{"compound": "TiCo5In2N2", "space_group": "No. 139", "method": "HSE06", "net magnetic moment μ [μ_B/atom]": 0.70}
{"compound": "rutile VO2(001) slab", "space_group": "No. 136", "system": "7.1 Å film", "method": "BLYP", "net magnetic moment μ [μ_B/atom]": 0.20}
{"compound": "Mn3CuN", "space_group": "No. 166", "method": "AM05", "remark": "not the ground state", "net magnetic moment μ [μ_B/atom]": 1.03}
{"compound": "MnFePdSi", "system": "(110) film, about 8 Å thick, with Cu for the outermost Fe", "method": "PBEsol", "net magnetic moment μ [μ_B/atom]": 1.14}